Simulation summary

fcc Cu(111)/TiN(111)/fcc Cu(111) junction with 11 atomic layers of N-terminated rock-salt TiN, listed from the bottom up, matched at 13:9:13 surface cells, strained by up to 1%, each crystal's close-packed rows turned from the last one's by 14° then 14°, the two leads aligned; LAK + Landauer transport (remark: the same calculation in r2SCAN missed its lab check on sharp joins of pure metals; an idealized interface); specific resistance 2.96 fΩ m²; mean electron reflection probability 76.7 %; Landauer conductance per area 0.2591 ×10¹⁵ S/m²
the fcc Cu(001) / Ru-terminated CsCl-type RuAl(001) junction, listed from the bottom up, matched at 13:10 surface cells, strained by up to 1.7%, each crystal's close-packed rows turned from the last one's by 15°; PBEsol + Landauer transport (remark: the same calculation in r2SCAN missed its lab check on sharp joins of pure metals; an idealized interface; its magnetic state is unsure; a layer is distorted or partly rebuilt; a lower structure may exist); specific resistance 1.07 fΩ m²; mean electron reflection probability (incident from the lower Cu) 52.8 %; mean electron reflection probability (incident from the upper RuAl) 58.3 %; Landauer conductance per area 0.5188 ×10¹⁵ S/m²
fcc-Rh(111)/hcp-Re(0001)/fcc-Rh(111) with a 4-atomic-layer Re film, listed from the bottom up, strained by up to 1.7%, close-packed rows parallel, the two leads aligned; PBEsol + Landauer transport (remark: the same calculation in r2SCAN missed its lab check on sharp joins of pure metals; an idealized interface; a lower structure may exist); specific resistance 1.15 fΩ m²; mean electron reflection probability 71.6 %; Landauer conductance per area 0.6224 ×10¹⁵ S/m²
35° (7 -9 2 13)/(-5 -1 6 17) asymmetric GB in hcp Ru; PBEsol + Landauer transport (remark: the same calculation in r2SCAN missed its lab check); specific resistance 0.708 fΩ m²; mean electron reflection probability (incident from the (7 -9 2 13) grain) 54.6 %; mean electron reflection probability (incident from the (-5 -1 6 17) grain) 55.6 %; Landauer conductance per area 0.7788 ×10¹⁵ S/m²
Σ5 (210)[001] symmetric tilt grain boundary in rock-salt TaC; PBEsol + SOC + Landauer transport (remark: the same calculation in r2SCAN missed its lab check on pure metals' clean boundaries); specific resistance 2.29 fΩ m²; mean electron reflection probability 70.4 %; Landauer conductance per area 0.3072 ×10¹⁵ S/m²
hcp Ru(0001) / 3 atomic planes of Ta-terminated rock-salt TaN(111) / CsCl-type NiAl(110) junction, listed from the bottom up, matched at 21:16:11 surface cells, strained by up to 2.9%, each crystal's close-packed rows turned from the last one's by 11° then 11°; LAK + Landauer transport (remark: the same calculation in r2SCAN missed its lab check on sharp joins of pure metals; an idealized interface); specific resistance 1.51 fΩ m²; mean electron reflection probability (incident from the lower Ru) 74.5 %; mean electron reflection probability (incident from the upper NiAl) 57.3 %; Landauer conductance per area 0.4366 ×10¹⁵ S/m²
asymmetric 43.2° grain boundary (5 -8 4)/(-10 -2 1) (Σ35) in fluorite NiSi2; LAK + Landauer transport (remark: the same calculation in r2SCAN missed its lab check on pure metals' clean boundaries; a form of nearly equal energy has another resistance); specific resistance 5.25 fΩ m²; mean electron reflection probability (incident from the (5 -8 4) grain) 74.2 %; mean electron reflection probability (incident from the (-10 -2 1) grain) 72.1 %; Landauer conductance per area 0.1393 ×10¹⁵ S/m²
the C54 TiSi2(001) / about 5 Å of melt-quenched TaN / C54 TiSi2(001) junction, the lowest in energy of 3 small samples, listed from the bottom up, close-packed rows parallel, with a the shortest axis and c the longest; PBEsol + Landauer transport (remark: the same calculation in r2SCAN missed its lab check on sharp joins of pure metals; a learned potential made the glass; the film is partly ordered; the film has reacted with the leads); specific resistance 4.08 fΩ m²; mean electron reflection probability 68.7 %; Landauer conductance per area 0.1682 ×10¹⁵ S/m²
the Σ31 (651)[-111] symmetric tilt grain boundary in fcc Rh; PBEsol + Landauer transport (remark: the same calculation in r2SCAN missed its lab check); specific resistance 0.336 fΩ m²; mean electron reflection probability 43.6 %; Landauer conductance per area 1.299 ×10¹⁵ S/m²
junction of (110)-oriented bcc Mo with (111)-oriented fcc Ir, listed from the bottom up, matched at 11:12 surface cells, strained by up to 1.8%, each crystal's close-packed rows turned from the last one's by 13°; PBEsol + Landauer transport (remark: the same calculation in r2SCAN missed its lab check; an idealized interface); specific resistance 0.925 fΩ m²; mean electron reflection probability (incident from the lower Mo) 48.0 %; mean electron reflection probability (incident from the upper Ir) 67.4 %; Landauer conductance per area 0.6244 ×10¹⁵ S/m²
pair of cubic L1_2 Al<sub>3</sub>Sc(111) leads joined through 3.5 × 10¹⁴ atoms cm⁻² of nitrogen, listed from the bottom up, close-packed rows parallel, the two leads twinned; r2SCAN + Landauer transport (remark: this method missed its lab check on sharp joins of pure metals; an idealized interface); specific resistance 1.70 fΩ m²; mean electron reflection probability 47.8 %; Landauer conductance per area 0.2815 ×10¹⁵ S/m²
the Σ21 (4-21)[11-2] symmetric tilt grain boundary in bcc Mo; LAK + Landauer transport (remark: the same calculation in r2SCAN missed its lab check); specific resistance 1.01 fΩ m²; mean electron reflection probability 54.1 %; Landauer conductance per area 0.5343 ×10¹⁵ S/m²
Ni substituting for Si at the asymmetric 104° grain boundary (2 -3 5)/(-1 0 -1) in MnP-type NiSi, lowest arrangement found, 3.16 antisite atoms per nm²; r2SCAN + Landauer transport (remark: this method missed its lab check on pure metals' clean boundaries; a lower structure may exist; may not be converged); specific resistance 1.81 fΩ m²; mean electron reflection probability (incident from the (2 -3 5) grain) 50.2 %; mean electron reflection probability (incident from the (-1 0 -1) grain) 53.9 %; Landauer conductance per area 0.2874 ×10¹⁵ S/m²
the Σ19 (532)[-111] symmetric tilt grain boundary in CsCl-type RuAl; r2SCAN + Landauer transport (remark: this method missed its lab check on pure metals' clean boundaries; may not be converged); specific resistance 0.844 fΩ m²; mean electron reflection probability 53.6 %; Landauer conductance per area 0.6345 ×10¹⁵ S/m²
junction between (0001)-oriented hcp Ru and (111)-oriented fcc Rh, the lowest in energy of 3 small samples, listed from the bottom up, strained by up to 0.3%, close-packed rows parallel, with about 50% of the atoms exchanged at random between the two interfacial planes; LAK + Landauer transport (remark: the same calculation in r2SCAN missed its lab check on sharp joins of pure metals; the mixing is imposed, and needn't be stable); specific resistance 0.313 fΩ m²; mean electron reflection probability (incident from the lower Ru) 29.3 %; mean electron reflection probability (incident from the upper Rh) 46.0 %; Landauer conductance per area 1.202 ×10¹⁵ S/m²
hcp Ru(0001) / I4/mmm Pt2Si(112) junction, listed from the bottom up, matched at 15:4 surface cells, strained by up to 1.9%, close-packed rows parallel; PBEsol + Landauer transport (remark: the same calculation in r2SCAN missed its lab check on sharp joins of pure metals; an idealized interface); specific resistance 1.65 fΩ m²; mean electron reflection probability (incident from the lower Ru) 77.3 %; mean electron reflection probability (incident from the upper Pt2Si) 49.9 %; Landauer conductance per area 0.3849 ×10¹⁵ S/m²
Σ11 (332)[1-10] symmetric tilt grain boundary in bcc Nb; PBEsol + Landauer transport (remark: the same calculation in r2SCAN missed its lab check); specific resistance 0.486 fΩ m²; mean electron reflection probability 47.9 %; Landauer conductance per area 0.9847 ×10¹⁵ S/m²
Σ3 (112)[1-10] symmetric tilt grain boundary in fcc Al; LAK + Landauer transport (remark: the same calculation in r2SCAN missed its lab check); specific resistance 0.353 fΩ m²; mean electron reflection probability 32.9 %; Landauer conductance per area 0.9324 ×10¹⁵ S/m²
Σ75 (7-51)[11-2] symmetric tilt grain boundary in fluorite CoSi2; LAK + Landauer transport (remark: the same calculation in r2SCAN missed its lab check on pure metals' clean boundaries; a lower structure may exist); specific resistance 1.71 fΩ m²; mean electron reflection probability 57.6 %; Landauer conductance per area 0.3376 ×10¹⁵ S/m²
fcc Ir(111)/TaN(111)/fcc Ir(111) junction with 15 atomic layers of Ta-terminated rock-salt TaN, listed from the bottom up, matched at 4:3:4 surface cells, strained by up to 0.7%, each crystal's close-packed rows turned from the last one's by 30° then 30°, the two leads aligned; PBEsol + Landauer transport (remark: the same calculation in r2SCAN missed its lab check on sharp joins of pure metals; an idealized interface; a lower structure may exist); specific resistance 1.95 fΩ m²; mean electron reflection probability 78.7 %; Landauer conductance per area 0.4045 ×10¹⁵ S/m²
the Σ21 (4-21)[11-2] symmetric tilt grain boundary in rock-salt TiN; PBEsol + Landauer transport (remark: the same calculation in r2SCAN missed its lab check on pure metals' clean boundaries); specific resistance 1.63 fΩ m²; mean electron reflection probability 67.0 %; Landauer conductance per area 0.4121 ×10¹⁵ S/m²
fcc Ir(111) / 4 atomic planes of W2N (fcc metal with ordered N in half of its octahedral holes)(001) / fcc Ir(111) junction, listed from the bottom up, matched at 15:5:15 surface cells, strained by up to 2.8%, each crystal's close-packed rows turned from the last one's by 4° then 4°, the two leads aligned; r2SCAN + Landauer transport (remark: this method missed its lab check on sharp joins of pure metals; an idealized interface; a layer is distorted or partly rebuilt); specific resistance 3.00 fΩ m²; mean electron reflection probability 85.2 %; Landauer conductance per area 0.2842 ×10¹⁵ S/m²
(-1 1 -8)/(7 1 2) asymmetric GB (θ = 65°) of MoSi<sub>2</sub> (C11b); PBEsol + Landauer transport (remark: the same calculation in r2SCAN missed its lab check on pure metals' clean boundaries; a form of nearly equal energy has another resistance; sensitive to the cell, as the crystal has few channels); specific resistance 32.3 fΩ m²; mean electron reflection probability (incident from the (-1 1 -8) grain) 83.6 %; mean electron reflection probability (incident from the (7 1 2) grain) 79.6 %; Landauer conductance per area 0.02523 ×10¹⁵ S/m²
Cu(fcc)/W(bcc, 4 ML)/Cu(fcc) stack in the (111)/(110)/(111) orientation, listed from the bottom up, matched at 9:7:9 surface cells, strained by up to 1.7%, each crystal's close-packed rows turned from the last one's by 7° then 7°, the two leads twinned; PBEsol + Landauer transport (remark: the same calculation in r2SCAN missed its lab check on sharp joins of pure metals; an idealized interface); specific resistance 2.19 fΩ m²; mean electron reflection probability 71.0 %; Landauer conductance per area 0.3233 ×10¹⁵ S/m²
heterophase boundary joining fcc Ir(111) to C2/m-structured CuAl(010), listed from the bottom up, matched at 21:2 surface cells, strained by up to 1.6%, each crystal's close-packed rows turned from the last one's by 3°; LAK + Landauer transport (remark: the same calculation in r2SCAN missed its lab check on sharp joins of pure metals; an idealized interface); specific resistance 1.43 fΩ m²; mean electron reflection probability (incident from the lower Ir) 78.5 %; mean electron reflection probability (incident from the upper CuAl) 36.2 %; Landauer conductance per area 0.4008 ×10¹⁵ S/m²
C40 TaSi<sub>2</sub>(0001)/C40 TaSi<sub>2</sub>(0001) interface with 6.7 × 10¹⁴ O atoms/cm², listed from the bottom up, close-packed rows parallel; LAK + Landauer transport (remark: the same calculation in r2SCAN missed its lab check on sharp joins of pure metals; an idealized interface; a lower structure may exist); specific resistance 6.80 fΩ m²; mean electron reflection probability 69.6 %; Landauer conductance per area 0.1024 ×10¹⁵ S/m²
(77-5)/(-1 -1 11) asymmetric tilt interface between two fcc Au grains in the Σ3 misorientation about [1-10]; PBEsol + Landauer transport (remark: the same calculation in r2SCAN missed its lab check); specific resistance 0.224 fΩ m²; mean electron reflection probability (incident from the (77-5) grain) 15.1 %; mean electron reflection probability (incident from the (-1 -1 11) grain) 17.1 %; Landauer conductance per area 0.7217 ×10¹⁵ S/m²
Pd3Si-terminated Fe2P-type Pd2Si(0001) / 4 atomic planes of hcp Ru(0001) / Pd3Si-terminated Fe2P-type Pd2Si(0001) junction, listed from the bottom up, matched at 3:19:3 surface cells, strained by up to 3.3%, each crystal's close-packed rows turned from the last one's by 3° then 3°, the two leads aligned; LAK + Landauer transport (remark: the same calculation in r2SCAN missed its lab check on sharp joins of pure metals; an idealized interface; may not be converged; a lower structure may exist); specific resistance 3.69 fΩ m²; mean electron reflection probability 64.7 %; Landauer conductance per area 0.1750 ×10¹⁵ S/m²
Al substituting for Ni at the asymmetric 52.2° grain boundary (3 -4 0)/(2 -11 10) (Σ75) in CsCl-type NiAl, lowest arrangement found, 3.25 antisite atoms per nm²; r2SCAN + Landauer transport (remark: this method missed its lab check on pure metals' clean boundaries; may not be converged); specific resistance 0.776 fΩ m²; mean electron reflection probability (incident from the (3 -4 0) grain) 44.2 %; mean electron reflection probability (incident from the (2 -11 10) grain) 44.7 %; Landauer conductance per area 0.5724 ×10¹⁵ S/m²
the Σ85 (13 1 0)[001] symmetric tilt grain boundary in bcc W; PBEsol + SOC + Landauer transport (remark: the same calculation in r2SCAN missed its lab check); specific resistance 0.482 fΩ m²; mean electron reflection probability 28.2 %; Landauer conductance per area 0.5853 ×10¹⁵ S/m²
asymmetric 43.2° grain boundary (5 -8 4)/(-10 -2 1) (Σ35) in fluorite AuAl2; PBEsol + Landauer transport (remark: the same calculation in r2SCAN missed its lab check on pure metals' clean boundaries; may not be converged); specific resistance 1.08 fΩ m²; mean electron reflection probability 44.6 %; Landauer conductance per area 0.4128 ×10¹⁵ S/m²
Σ37 (750)[001] symmetric tilt grain boundary in bcc Ta; PBEsol + SOC + Landauer transport (remark: the same calculation in r2SCAN missed its lab check); specific resistance 0.524 fΩ m²; mean electron reflection probability 48.0 %; Landauer conductance per area 0.9165 ×10¹⁵ S/m²